At the DFT (r2SCAN) level, monoclinic N5 Nb3 Ti2(001) surface (C2/m, monoclinic) (14.5 Å film) shows a work function Φ of 3.17 eV.
According to DFT-LDA, monoclinic C1 Ge4 Si5(010) surface (Cm, monoclinic) (7.5 Å film) has a work function Φ of 4.64 eV.
At the EV93 level, monoclinic Ni2 Pt1(010) surface (C2/m, monoclinic) (7.3 Å film) shows a work function Φ of 4.50 eV.
At the DFT-LDA level, tetragonal Ir4 Sn6 Zr1(001) surface (I-42m, tetragonal) (4.8 Å film) shows a work function Φ of 4.65 eV.
At the HISS level, a (110) film of CaScAu4 (about 10 Å thick) shows a work function Φ of 3.66 eV.
According to DFT (PBEsol), orthorhombic Mo6 Ti1(001) surface (Fmmm, orthorhombic) (15.4 Å film) has a work function Φ of 4.64 eV.
According to DFT (PBEsol), tetragonal H1 Li1 Pd1(110) surface (P4/mmm, tetragonal) (3.9 Å film) has a work function Φ of 4.44 eV.
At the BEEF-vdW level, monoclinic Ag2 S1 Te3(010) surface (Cc, monoclinic) (6.0 Å film) shows a work function Φ of 4.80 eV.
According to DFT (r2SCAN), monoclinic Au1 Pd2(001) surface (C2/c, monoclinic) (9.2 Å film) has a work function Φ of 5.34 eV.
At the optB88-vdW level, a (001) film of ZrAuAl2 (about 13 Å thick (on the ordered crystal's own axes), with In for the outermost Al) shows a work function Φ of 4.09 eV.
At the hybrid DFT (HSE06) level, monoclinic Al4 Co1 Cu5(010) surface (C2/m, monoclinic) (5.9 Å film) (remark: doubtful) shows a work function Φ of 4.51 eV.
According to DFT (r2SCAN), the (110) surface of Mg5HfAg4 (P4/mmm) (8.9 Å film) has a work function Φ of 3.91 eV.
At the WC level, tetragonal Al1 Au1(001) surface (P4/nmm, tetragonal) (5.3 Å film) shows a work function Φ of 4.54 eV.
At the hybrid DFT (HSE06) level, rhombohedral N2 Sc1 Zr1(11-20) surface (R-3m, rhombohedral) (9.6 Å film) shows a work function Φ of 2.21 eV.
According to DFT (PBEsol), tetragonal Ag1 La1 Pd1 Sn2(100) surface (P4/nmm, tetragonal) (6.8 Å film) has a work function Φ of 3.95 eV.
At the hybrid DFT (HSE06) level, rhombohedral Ag2 Ba1 In4 Rh1(11-20) surface (R-3m, rhombohedral) (6.9 Å film) shows a work function Φ of 3.80 eV.
According to vdW-DF2, tetragonal Rh1 V2 W1(110) surface (P4/mmm, tetragonal) (4.3 Å film) has a work function Φ of 4.76 eV.
According to DFT (PBEsol), monoclinic Mg1 Pt2 Si2(010) surface (C2/m, monoclinic) (13.7 Å film) has a work function Φ of 4.50 eV.
At the DFT (PBEsol) level, a (101)-cut slab of Rh2 Sn1 Y3 (about 10 Å thick (on the ordered crystal's own axes), with Pt for the outermost Rh) shows a work function Φ of 3.74 eV.
At the DFT (r2SCAN) level, tetragonal Ni5 Rh4(100) surface (I4/mmm, tetragonal) (7.7 Å film) shows a work function Φ of 4.31 eV.
At the DFT (PBEsol) level, trigonal C2 Ga2 Ta1 Ti3(11-20) surface (P3m1, trigonal) (7.6 Å film) shows a work function Φ of 3.38 eV.
According to DFT (PBEsol), AuCu3-type YbTl3(111) surface (8.2 Å film) has a work function Φ of 3.67 eV.
According to DFT (PBEsol), hexagonal Ni5 Pd1(11-20) surface (P-6m2, hexagonal) (6.3 Å film) has a work function Φ of 4.71 eV.
According to r²SCAN+D3(BJ), a sheet of Ti2STe3 (Pm) (1 layer) (remark: doubtful) has a work function Φ of 5.01 eV.